DFT results

The W_Mo-O_i pair in Mo (molybdenum) (Im-3m) (108-site supercell, 1.94 Å apart, sharing no host neighbours, O beside 4 Mo) was studied in r2SCAN, where its relaxation volume difference ΔΩ_rel (pair minus sum of isolated defects) equals 0.3 Å^3, its largest shift in position of any host atom equals 0.36 Å, its partial charge on tungsten from Bader analysis equals 0.10 e, its closest W-Mo contact equals 2.58 Å, its off-center displacement of W equals 0.36 Å and its partial charge on oxygen from Bader analysis equals -1.29 e. Within r2SCAN, the defect complex of Al_Si with off-centre N_Ni in NiSi (nickel monosilicide) (Pnma) (MnP type structure, 96-site supercell, 1.90 Å apart, on lattice sites 2.26 Å apart, sharing 1 host neighbour, N beside 2 Si and 1 Ni) is found to have a relaxation volume difference ΔΩ_rel (pair minus sum of isolated defects) of -0.2 Å^3, a largest shift in position of any host atom of 0.27 Å, a partial charge on aluminum from Bader analysis of 1.98 e, a closest Al-Ni contact of 2.39 Å, an off-center displacement of Al of 0.39 Å and a partial charge on nitrogen from Bader analysis of -2.17 e. The V-O pair (V on Cu's site and interstitial O) in Cu (Fm-3m) (108-site supercell, 3.01 Å apart, sharing 3 host neighbours, O beside 6 Cu) was studied in r2SCAN, where its relaxation volume difference ΔΩ_rel (pair minus sum of isolated defects) equals -0.1 Å^3, its largest shift in position of any host atom equals 0.24 Å, its partial charge on vanadium from Bader analysis equals 1.01 e, its closest V-Cu contact equals 2.55 Å, its off-center displacement of V equals 0.02 Å and its partial charge on oxygen from Bader analysis equals -1.14 e.